DFT results

Formula, Symmetry, Case, Theory, Remark, Result
Pd4Au5, -, "slab cut parallel to the (100) plane, ≈8-Å-thick layer, film plane {110} in the underlying cubic frame", LDA, -, WF 5.39 eV
CaMg3Zn, P21/m, -, GGA-PBEsol, -, mean atomic volume 24.0 Å^3/atom
Mo3GaSe3, P63/m, "Al substituting for Ga, 1 in 4", HSE, -, calculated HOMO-LUMO energy gap ΔEHL 0.000 eV
Ga4Al2N5P, "Cm, No. 8", "C_P defect, site fraction 1/6", r²SCAN, doubtful, net spin magnetization integrated over the cell 0.333 Bohr magnetons; maximum local spin moment 0.108 Bohr magnetons
HfNb2TiO8, "Imm2, No. 44", -, GGA-PBEsol, -, mean atomic volume 11.6 Å^3/atom
Pd9Au2Ag, "P4/mmm, No. 123", "Ni_Au defect, site fraction 1/4", PBEsol+DMFT, -, maximum PM-phase persistent d-shell moment 0.871 Bohr magnetons; largest instantaneous d-electron local moment 1.017 Bohr magnetons
WMo8(101), "I4/mmm, No. 139", film thickness 8.9 Å, optPBE-vdW, -, electronic density of states near the Fermi level (within about 0.2 eV) 0.962 states/eV per atom
Ti5Se8, C2/m, -, TM, -, electronic density of states near the Fermi level (within about 0.4 eV) 0.682 states/eV per atom
Ag2CdSiSSe3, "Cm, No. 8", "Cu_Cd defect, site fraction 1/4", GGA-PBEsol, doubtful, net spin magnetization integrated over the cell 0.432 Bohr magnetons; maximum local spin moment 0.098 Bohr magnetons
Ta2Co6B(111), "Fm-3m, No. 225", film thickness 16.9 Å, SOGGA, -, electronic density of states near the Fermi level (within about 0.2 eV) 0.618 states/eV per atom; spin polarisation near the Fermi level -48.80 %; maximum local spin moment 0.346 Bohr magnetons
KGaSe2, C2/c, -, SCAN+rVV10, -, mean atomic volume 29.0 Å^3/atom
LiTl2SbCl6, "C2/m, No. 12", "V_Tl^{×} defect, 30-atom host supercell", HSE, -, average outward relaxation of the first-neighbor shell around the defect -0.078 Å; greatest distance moved by any host atom 0.328 Å
AsNbO4, "Pc, No. 7", "Cl_O defect (site 3 of 4), site fraction 1/16", r²SCAN, -, net spin magnetization integrated over the cell 1 Bohr magnetons; maximum local spin moment 0.448 Bohr magnetons
MgYSn2, "P4/mmm, No. 123", "Mg_Sn^{×} defect, 32-atom host supercell", r²SCAN, -, average outward relaxation of the first-neighbor shell around the defect -0.021 Å; greatest distance moved by any host atom 0.179 Å
HfTiSnSe5S, "Cm, No. 8", -, GAM, doubtful: it includes the strain energy of another functional's geometry, excess enthalpy over a mechanical mixture of Cm HfTiSnS6 and Cm HfTiSnSe6 -7.107 meV atom⁻¹
Zr6MoRh, I4/mmm, -, r²SCAN, -, ΔEf -0.21 eV per atom
NbMoSn2S8, "Pmm2, No. 25", "Ga_Sn defect (site 2 of 2), site fraction 1/4", BEEF-vdW, -, electronic density of states near the Fermi level (within about 0.4 eV) 0.558 states/eV per atom
YbPdIr, "Imma, No. 74", -, SCAN, -, mean atomic volume 17.0 Å^3/atom
ordered In0.4Al0.6P(11-20), "R3m, No. 160", film thickness 8.0 Å, r²SCAN, doubtful: it includes the strain energy of another functional's geometry, surface energy σ 0.83 J m⁻²
double perovskite La2ZnPtO6(010), -, film thickness 8.6 Å, vdW-DF, -, electron affinity (EA) 4.74 eV
TaWS3Se, "Cm, No. 8", -, rVV10, -, ΔEf -0.90 eV per atom
CsK2Br3, "P-3m1, No. 164", "Cl_Br defect (next to 6 K), site fraction 1/12", vdW-DF-cx, doubtful: it includes the strain energy of another functional's geometry, substitutional energy -0.24 eV
In3BiTe4, "I4/mmm, No. 139", "V_Te^{×} defect (next to 2 Bi and 4 In), supercell size: 32 atoms, reference: pure elements", vdW-DF2, doubtful: it includes the strain energy of another functional's geometry, defect formation enthalpy ΔHf 0.15 eV
Ga6As5Sb, "P3m1, No. 156", "O_i^{×} defect, supercell size: 36 atoms, reference: pure elements", HSE, doubtful: it includes the strain energy of another functional's geometry, defect formation enthalpy ΔHf -0.98 eV